Calculated properties

At the PW6B95-D3(BJ)//ωB97X-D3(BJ) level, the bimolecular gas-phase exchange MoOF₄ + SiH₂Cl₂ → MoH(O)F₃ + SiHCl₂F (remark: not checked against measurements) shows an activation enthalpy ΔH‡ at 298 K for the singlet pathway from isolated reactants of 65.3 kJ mol⁻¹.